Task: estimate the transition-state theory on r2SCAN+rVV10 result for the etch step Cl2(g) → Cl (held as an anion, near the surface but with no covalent bond to it) + Cl (on its neighbour Si and a further Si), with the surface's Si-Si parted (the first reaction of Cl2 near the Si-Si back bond of (*Si)3SiCl) on Si(111) terminated with one Cl per outermost Si atom (surface unit cell of 1.15 nm²) (remark: this method missed its lab check on barriers; another bond may react more easily).
Answer: log10 of the rate of crossing the barrier in s⁻¹ (from the gas at 1 Torr, per free site, 25 °C) -23.5, log10 of the rate of crossing the barrier in s⁻¹ (from the gas at 1 Torr, per free site, 250 °C) -12.3, log10 of the rate of crossing the barrier in s⁻¹ (from the gas at 1 Torr, per free site, 600 °C) -6.3, log10 of the rate constant of crossing the barrier in s⁻¹ (from the adsorbed state, 25 °C) -16.2 and log10 of the rate constant of crossing the barrier in s⁻¹ (from the adsorbed state, 250 °C) -4.3

Task: estimate the transition-state theory on RPBE//r2SCAN+rVV10 result for the etch step (*O)2Si(OH)2 + FNO(g) → (*O)2SiF(OH) + OH(NO)(g) (FNO replacing OH) on SiO2(0001) (α-quartz) with a surface hydroxyl density of 9.7 nm⁻² in the form of geminal silanols (surface unit cell of 1.44 nm²) (remark: r2SCAN+rVV10 missed its lab check on barriers; a lower path may exist).
Answer: log10 of the rate of crossing the barrier in s⁻¹ (from the gas at 1 Torr, per free site, 25 °C) -16.2, log10 of the rate of crossing the barrier in s⁻¹ (from the gas at 1 Torr, per free site, 250 °C) -9.1 and log10 of the rate of crossing the barrier in s⁻¹ (from the gas at 1 Torr, per free site, 600 °C) -5.1

Q: What does transition-state theory on HSE06-D3(BJ)//r2SCAN+rVV10 give for the etch step (*Ge)2GeCl2 + HCl(g) → (*Ge)GeCl3 + *GeH (HCl breaking the Ge-Ge back bond; once the site has reacted with 1 Cl2) on Si0.5Ge0.5(100)-(2×1), with one Cl on each dimer atom (at a site where one Ge atom starts bonded to Cl at 2.14, Cl at 2.25, Ge at 2.43, Ge at 2.53 Å, 1.22 nm² cell) (remark: r2SCAN+rVV10 missed its lab check on barriers; includes the strain of a crowded layer; one random arrangement of the alloy)?
A: The log10 of the rate of crossing the barrier in s⁻¹ (from the gas at 1 Torr, per free site, 25 °C) is -14.5, the log10 of the rate of crossing the barrier in s⁻¹ (from the gas at 1 Torr, per free site, 250 °C) is -6.8, the log10 of the rate of crossing the barrier in s⁻¹ (from the gas at 1 Torr, per free site, 600 °C) is -2.5, the log10 of the rate constant of crossing the barrier in s⁻¹ (from the adsorbed state, 25 °C) is -9.8, the log10 of the rate constant of crossing the barrier in s⁻¹ (from the adsorbed state, 250 °C) is -0.3 and the log10 of the rate constant of crossing the barrier in s⁻¹ (from the adsorbed state, 600 °C) is 4.7.